Calculated properties

Crystal, Symmetry, Case, Method, Result
monoclinic zinc molybdenum fluoride (ZnMoF6), No. 12, "sheet, 2 layers", r2SCAN+rVV10, mean NN distance 1.966 Å; thickness d from the bottommost to the topmost atom 6.501 Å; average layer spacing d_avg 4.052 Å
orthorhombic indium tantalum oxide (InTaO4), No. 65, "(100) surface, 16.9 Å film", hybrid DFT (HSE06), mean NN distance 1.961 Å; separation of the film's two opposite outermost atomic planes 16.49 Å; minimum distance between any two atoms 1.814 Å
LaCN2F, -, "(110) film, about 13 Å thick (on the ordered crystal's own axes), with Cl for the outermost F", DFT-PBEsol, mean NN distance 1.712 Å; thickness d from the bottommost to the topmost atom 13.28 Å; minimum distance d_min from a substitution site to any atom in the rest of the slab 2.791 Å
hexagonal scandium palladium silicide (Sc6PdSi2), No. 189, "(10-10) surface, 18.9 Å film", DFT (r2SCAN), mean NN distance 2.755 Å; separation of the film's two opposite outermost atomic planes 17.49 Å; minimum distance between any two atoms 2.652 Å
tetragonal Hf-Pt-Pd compound HfPtPd2, No. 139, "(100) surface, 5.9 Å film", DFT (r2SCAN), mean NN distance 2.735 Å; separation of the film's two opposite outermost atomic planes 3.975 Å; minimum distance between any two atoms 2.708 Å
scandium silver arsenide (ScAgAs2), -, "(101) film, about 11 Å thick (on the ordered crystal's own axes), with Li for the outermost Ag", DFT-PBEsol, mean NN distance 2.655 Å; thickness d from the bottommost to the topmost atom 9.429 Å; minimum distance d_min from a substitution site to any atom in the rest of the slab 2.620 Å
monoclinic HfZrS2Te2, No. 10, "sheet, 3 layers", r2SCAN+D3(BJ), mean NN distance 2.654 Å; thickness d from the bottommost to the topmost atom 16.76 Å; average layer spacing d_avg 6.497 Å
monoclinic ruthenium oxide (Ru2O5), No. 12, "(001) surface, 9.7 Å film", DFT (r2SCAN), mean NN distance 1.820 Å; separation of the film's two opposite outermost atomic planes 9.970 Å; minimum distance between any two atoms 1.672 Å
rhombohedral Cu-Al compound CuAl3, No. 166, "(11-20) surface, 4.2 Å film", DFT (r2SCAN), mean NN distance 2.637 Å; separation of the film's two opposite outermost atomic planes 2.885 Å; minimum distance between any two atoms 2.472 Å
hexagonal La2Cu2GeSn, No. 187, "(11-20) surface, 8.8 Å film", DFT (r2SCAN), mean NN distance 2.671 Å; separation of the film's two opposite outermost atomic planes 7.186 Å; minimum distance between any two atoms 2.440 Å
tetragonal Ti-Ni compound Ti3Ni5, No. 123, "(110) surface, 6.5 Å film", DFT (r2SCAN), mean NN distance 2.419 Å; separation of the film's two opposite outermost atomic planes 4.400 Å; minimum distance between any two atoms 2.342 Å
monoclinic Sc3PTe, No. 11, "(010) surface, 7.8 Å film", DFT (r2SCAN), mean NN distance 2.713 Å; separation of the film's two opposite outermost atomic planes 6.007 Å; minimum distance between any two atoms 2.592 Å